{"compound": "HfTa₂C₃", "space_group": "Immm", "system": "(010) surface", "method": "BEEF-vdW, on RPBE's structures", "BEEF-vdW adsorption energy of CO [eV]": -0.73}
{"compound": "Zr₅In₂C₃", "space_group": "R-3m", "system": "(0001) surface", "method": "BEEF-vdW, on RPBE's structures", "BEEF-vdW adsorption energy of CO [eV]": -2.74}
{"compound": "Sr₂Nb₅O₉", "space_group": "P4/mmm", "system": "(001) surface", "method": "BEEF-vdW, on RPBE's structures", "BEEF-vdW adsorption energy of CO [eV]": -1.76}
{"compound": "Ta₄Ni₂C", "space_group": "Fd-3m", "system": "(111) surface", "method": "BEEF-vdW, on RPBE's structures", "BEEF-vdW adsorption energy of CO [eV]": -2.34}